- Pca2_1 HfO2 (011) slab in vacuum (8 cation layers), polar axis c, 1×2 cell, with 1 × (O²⁻ added on the positive face and O²⁻ taken off on the negative face) per 74 Å² cell: r²SCAN+rVV10 (remark: not checked against measurements) surface stress component parallel to the 5.22 Å lattice vector (positive = tensile) -0.73 N/m, τ_⊥ (surface stress normal to the 5.22 Å cell edge, tension positive) 5.65 N/m, absolute off-diagonal component of the surface stress tensor, with one axis along the 5.22 Å cell edge 0.32 N/m